Computed values

crystal  space group  functional  remark  energy of mixing ΔE_mix (reference states: CoNiB2 and CoPtB2, both in space group C2/m) [meV per atom]
B4 Co2 Ni1 Pt1  Cm, no. 8  hybrid DFT (HSE06)  doubtful: the cell and its end members may not have kept one structure  11.41